{"compound": "cubic dititanium carbide", "system": "(100) face", "method": "DFT (r2SCAN)", "remark": "on (100), O next to Ti, H to C", "r2SCAN final-state (FS) energy of H2O split into neighbouring adsorbates [eV]": -2.09}
{"compound": "platinum copper germanide (Pt4Cu3Ge)", "space_group": "I4/mmm", "system": "(114) face", "method": "DFT (r2SCAN)", "remark": "on (114), next to Cu and Pt", "r2SCAN final-state (FS) energy of H2O split into neighbouring adsorbates [eV]": -0.59}
{"compound": "niobium antimonide (Nb5Sb4)", "space_group": "I4/m", "system": "(110) face", "method": "DFT (r2SCAN)", "remark": "on (110), next to Nb", "r2SCAN final-state (FS) energy of H2O split into neighbouring adsorbates [eV]": -0.69}
{"compound": "As1 S1 Sc3", "space_group": "Pnma", "system": "(013) face", "method": "DFT (r2SCAN)", "remark": "on (013), next to Sc", "r2SCAN final-state (FS) energy of H2O split into neighbouring adsorbates [eV]": -4.26}
{"compound": "Ba-Pd-In-Sn compound BaPdIn2Sn", "space_group": "I4mm", "system": "(112) face", "method": "DFT (r2SCAN)", "remark": "on the Pd side of (112), O next to Ba and In, H to Pd", "r2SCAN final-state (FS) energy of H2O split into neighbouring adsorbates [eV]": -0.48}
{"compound": "Cu-Au compound Cu2Au", "space_group": "Cmcm", "system": "(010) face", "method": "DFT (r2SCAN)", "remark": "on (010), next to Au and Cu", "r2SCAN final-state (FS) energy of H2O split into neighbouring adsorbates [eV]": 0.55}
{"compound": "Heusler CuAuZn2", "system": "(110) face", "method": "DFT (r2SCAN)", "remark": "on (110), O next to Cu and Zn, H to Au, Cu and Zn", "r2SCAN final-state (FS) energy of H2O split into neighbouring adsorbates [eV]": -0.37}
{"compound": "lanthanum telluride (La5Te7)", "space_group": "P-1", "system": "(12-1) face", "method": "DFT (r2SCAN)", "remark": "on (12−1), O next to La, H to Te", "r2SCAN final-state (FS) energy of H2O split into neighbouring adsorbates [eV]": -0.20}